Ga₃SiCN₃(013) slab [Pm] by r2SCAN+rVV10 => surface formation energy 2.4 J m⁻²
chalcopyrite MgSiAs2 [I-42d], (103) surface by DFT (r2SCAN) => surface formation energy 0.9 J m⁻²